DFT results

With GGA-PBE, we obtain for PtNi3Ge2Si2 (P4mm) (-3% biaxial strain in the (001) plane) a volume of 12.9 A^3/atom.

Calculations on In5As3Sb2 (#119) with MACE-MPA-0 (machine-learned potential) yield a C44 of 27.03 GPa, a ν_VRH of 0.324, a Vickers hardness predicted by an empirical model of 2.795 GPa, a polycrystalline P-wave velocity of 3.636 km/s, a polycrystalline transverse sound velocity of 1.856 km/s and a Debye temperature from elastic constants of 194.6 K.

With HSE06@PBE, we obtain for GeC3O8 (#5) (+4.5% (001) biaxial strain) a computed Eg^dir of 6.428 eV.

With PET-OMAD-S+D3(BJ) (machine-learned potential), we obtain for InGaPSb (Pmm2) (-2.4% biaxial strain in the (001) plane) a volume of 25.4 A^3/atom.

Calculations on PtSTe (R3m) with optB88-vdW yield a volume of 22.6 A^3/atom.

Calculations on NiPt2CoSi4 (#6) (+3% (001) biaxial strain) with LDA yield a density of states within about 0.2 eV of the Fermi energy of 0.319 states/eV per atom.

Calculations on ScGe2SbTe5 (P3m1) (+3% biaxial strain in the (0001) plane) with rev-vdW-DF2 yield a lattice parameter a of 4.341 Å, a lattice parameter c of 16.64 Å, a crystallographic density Dx of 5.808 g/cm^3, a nearest-neighbor distance averaged over all atoms of 2.963 Å, a d_min(Te–first shell) of 2.914 Å and a maximum distance from Te to its first-shell neighbors of 3.278 Å.

Calculations on CoIr2 (P-3m1) (+3% biaxial strain in the (0001) plane) with GGA-PBEsol yield a magnetic moment per atom of 0.57 μB/atom.

Calculations on dolomite MgCaC2O6 (#148) (-2.4% (0001) biaxial strain) with GGA-PBEsol yield a perpendicular strain ε⊥ along the (0001) normal of 2.806 %.

Calculations on Al2InSc2N5 (#166) (ordered R-3m structure with 25% unlike-atom pairs) with GGA-PBEsol yield a volume of 10.3 A^3/atom.

With HSE06@PBE, we obtain for GeSi3O8 (#71) (+0.75% (001) biaxial strain) a computed Eg^dir of 5.700 eV.

Calculations on SbTaSe4 (#65) with MACE-MPA-0 (machine-learned potential) (remark: without LO-TO splitting) yield a highest phonon wavenumber at q = 0 (without LO–TO splitting) of 204 cm^-1.